Computed values

Crystal, Case, Method, Remark, Hf 4f7/2 core-electron binding energy (CEBE) from the adsorbate-free substrate's vacuum level on a scale anchored to one measured line [eV]
"hydroxylated monoclinic HfO2(-111) surface (2.3 terminal OH/nm², 2.3 bridging OH/nm²)", "surface Hf atom (bonded to 6 O, and to F of the adsorbate; 1.6 Å below the adsorbate-free surface's top heavy atom; one of 2 alike) beside intact adsorbed SiF4, adsorption density 0.76 nm⁻²", HSE06 ΔSCF on r²SCAN+rVV10 geometries, "its lab check passed, but had no case like this; its calibration, in a metal, may not carry over; less sure for a transition metal in a compound", 21.66